the reaction BH3* → BH2* + H* on Ir(111) precovered with 7.8 Cl per nm² (1.03 nm² cell) was studied in RPBE//rev-vdW-DF2 (remark: the layer rearranges into a higher form than its reference, and a lower one may exist; an adsorbed state may be short-lived; the search may have missed a lower arrangement of the layer; the saddle is mainly another motion than the bond's breaking; further bonds break past the saddle; the top lies below the separated reactants or products), where its activation energy of the reverse reaction from the separately adsorbed products equals -0.05 eV.
Within r2SCAN+rVV10//rev-vdW-DF2, Si<sub>3</sub>H<sub>8</sub>* → SiH<sub>3</sub>SiHSiH<sub>3</sub>* + H* on Co/Si-terminated CoSi(100) with 4.3 preadsorbed PF<sub>3</sub> per nm² (simulation cell of 1.17 nm² in the surface plane) (remark: the same calculation in rev-vdW-DF2 missed its lab check on clean surfaces' barriers; an adsorbate has partly split; the slab's lower magnetic state isn't used; further bonds break past the saddle) is found to have an activation energy of the reverse reaction from the separately adsorbed products of 1.36 eV.
WOCl<sub>4</sub>* → WOCl<sub>3</sub>* + Cl* on O-precovered, Si-terminated tetragonal WSi<sub>2</sub>(112) (12.1 O/nm²) (simulation cell of 1.24 nm² in the surface plane) was studied in r2SCAN+rVV10//rev-vdW-DF2 (remark: the same calculation in rev-vdW-DF2 missed its lab check on clean surfaces' barriers; the surface itself rearranges; the layer rearranges into a higher form than its reference, and a lower one may exist; an adsorbed state may be short-lived; the barrier may be far too high, as the path may not begin at the reactant's lowest pose; may include a further rebuilding of the surface; a lower path, on which other bonds change too, may exist), where its activation energy of the reverse reaction from the separately adsorbed products equals 1.24 eV.
dissociation of adsorbed SiH<sub>3</sub>Cl into SiH<sub>2</sub>Cl* and H* on Ni-terminated δ-Ni<sub>2</sub>Si(100) (lattice parameters b < a < c) bearing 5.7 Cl atoms per nm² (simulation cell of 1.05 nm² in the surface plane) was studied in r2SCAN+rVV10//rev-vdW-DF2 (remark: the same calculation in rev-vdW-DF2 missed its lab check on clean surfaces' barriers; the barrier may be too high, as the path starts above the reactants' lowest state), where its activation energy of the reverse reaction from the separately adsorbed products equals 0.65 eV, its apparent activation energy relative to the gas-phase reactant equals -1.35 eV and its change in apparent activation energy relative to the clean surface, both measured from the gas phase equals 0.73 eV.
SiH<sub>3</sub>CH<sub>3</sub>* → SiH<sub>2</sub>CH<sub>3</sub>* + H* on Ni/Si-terminated NiSi(111) with 8.6 preadsorbed CO per nm² (simulation cell of 1.16 nm² in the surface plane) was studied in r2SCAN+rVV10//rev-vdW-DF2 (remark: the same calculation in rev-vdW-DF2 missed its lab check on clean surfaces' barriers; the surface itself rearranges; the layer rearranges into a higher form than its reference, and a lower one may exist), where its activation energy of the reverse reaction from the separately adsorbed products equals 1.11 eV.
Within RPBE//rev-vdW-DF2, CH<sub>3</sub>CH<sub>2</sub>OH* dissociation to CH<sub>3</sub>CHOH* + H* on (CH<sub>3</sub>)<sub>3</sub>CN/Mo(110) with 2.9 (CH<sub>3</sub>)<sub>3</sub>CN species/nm² (simulation cell of 1.75 nm² in the surface plane) is found to have an activation energy of the reverse reaction from the separately adsorbed products of 1.01 eV.
the elementary step HCOOH* → HCO* + OH* on the Ru(0001) surface precovered by acetylacetonate (2.5 per nm²) (1.59 nm² cell, acac: acetylacetonate) was studied in optB88-vdW//rev-vdW-DF2 (remark: the same calculation in rev-vdW-DF2 missed its lab check on clean surfaces' barriers; an adsorbed state may be short-lived), where its activation energy of the reverse reaction from the separately adsorbed products equals 0.95 eV.
Within optB88-vdW//rev-vdW-DF2, bond scission in CoCl<sub>2</sub>* yielding CoCl* + Cl* on Si-terminated CoSi<sub>2</sub>(111) after adsorption of an additional 16.1 Si atoms nm⁻² (simulation cell of 1.12 nm² in the surface plane) (remark: the same calculation in rev-vdW-DF2 missed its lab check on clean surfaces' barriers) is found to have an activation energy of the reverse reaction from the separately adsorbed products of 0.99 eV, an apparent activation energy relative to the gas-phase reactant of -2.52 eV and a change in apparent activation energy relative to the clean surface, both measured from the gas phase of 0.59 eV.
the reaction Si2H6* → 2 SiH3* on Ru/Si-terminated CsCl-type RuSi(110) precovered with 14.4 Si per nm² (simulation cell of 0.97 nm² in the surface plane) was studied in RPBE//rev-vdW-DF2 (remark: the surface itself rearranges), where its activation energy of the reverse reaction from the separately adsorbed products equals 2.06 eV and its apparent activation energy relative to the gas-phase reactant equals 1.52 eV.
the surface step Si<sub>3</sub>H<sub>8</sub>* + I* → SiH<sub>3</sub>SiH<sub>2</sub>SiH<sub>2</sub>* + HI* on the Si-terminated NbSi<sub>2</sub>(10-12) surface carrying 5.2 preadsorbed I per nm² (simulation cell of 1.53 nm² in the surface plane) was studied in r2SCAN+rVV10//rev-vdW-DF2 (remark: the same calculation in rev-vdW-DF2 missed its lab check on clean surfaces' barriers; the layer rearranges into a higher form than its reference, and a lower one may exist; the barrier may be too high, as the path starts above the reactants' lowest state; the surface itself rearranges), where its activation energy of the reverse reaction from the separately adsorbed products equals 1.46 eV.
the SiH<sub>3</sub>Cl* → SiH<sub>3</sub>* + Cl* step on TaSi<sub>2</sub>(10-12) with Si termination and 9.2 Cl per nm² preadsorbed (simulation cell of 1.53 nm² in the surface plane) was studied in rev-vdW-DF2 (remark: this method missed its lab check on clean surfaces' barriers; the surface itself rearranges; the layer rearranges into a higher form than its reference, and a lower one may exist; an adsorbed state may be short-lived; the layer has a lower arrangement that the search missed; the barrier may be too high, as the path starts above the reactants' lowest state; counts from the reactant's rearranged layer; the top may be too high, as its layer is in a higher form than the reactant's; may include a further rebuilding of the surface; the layer is metastable), where its activation energy of the reverse reaction from the separately adsorbed products equals 1.54 eV.
the surface reaction of adsorbed SiH<sub>4</sub> with adsorbed F, giving adsorbed SiH<sub>3</sub> and HF, on Si-terminated tetragonal MoSi<sub>2</sub>(112) carrying 16.9 pre-adsorbed F per nm² (simulation cell of 1.24 nm² in the surface plane) was studied in r2SCAN+rVV10//rev-vdW-DF2 (remark: the same calculation in rev-vdW-DF2 missed its lab check on clean surfaces' barriers; the surface itself rearranges; the layer rearranges into a higher form than its reference, and a lower one may exist; the layer has a lower arrangement that the search missed; the layer rearranges into a lower form than its reference; may include a further rebuilding of the surface; the barrier may be too low, as DFT didn't follow the whole path), where its activation energy of the reverse reaction from the separately adsorbed products equals 1.80 eV.
Within rev-vdW-DF2, the reaction Si2H6* + Cl* → SiH3SiH2* + HCl* on Si-terminated MnP-type RhSi(011) (axes b < a < c) precovered with 8.8 Cl per nm² (simulation cell of 1.58 nm² in the surface plane) (remark: this method missed its lab check on clean surfaces' barriers; an adsorbed state may be short-lived; DFT didn't follow the whole path) is found to have an activation energy of the reverse reaction from the separately adsorbed products of 1.04 eV.
SiH<sub>2</sub>Cl<sub>2</sub>* scission to SiH<sub>2</sub>Cl* + Cl* on Si-terminated PtSi (011) (axis convention b < a < c) precovered by 15.8 Si nm⁻² (simulation cell of 1.58 nm² in the surface plane) was studied in rev-vdW-DF2 (remark: this method missed its lab check on clean surfaces' barriers; the surface itself rearranges; the layer rearranges into a lower form than its reference; the search may have missed a lower arrangement of the layer), where its activation energy of the reverse reaction from the separately adsorbed products equals 1.78 eV.
Within rev-vdW-DF2, the elementary step HI_ad → H_ad + I_ad on the Rh(111) surface in the presence of 3.0 coadsorbed CH<sub>2</sub>CHCH<sub>2</sub> per nm² (simulation cell of 1.01 nm² in the surface plane) (remark: this method missed its lab check on clean surfaces' barriers; the saddle is mainly another motion than the bond's breaking) is found to have an activation energy of the reverse reaction from the separately adsorbed products of 2.16 eV.
the reaction Rh(C2H4)2* → Rh(C2H4)* + C2H4* on Al/Rh-terminated RhAl(110) precovered with 4.0 Al(CH3) per nm² (1.01 nm² cell) was studied in rev-vdW-DF2 (remark: this method missed its lab check on clean surfaces' barriers; the layer rearranges into a lower form than its reference), where its activation energy of the reverse reaction from the separately adsorbed products equals 1.84 eV.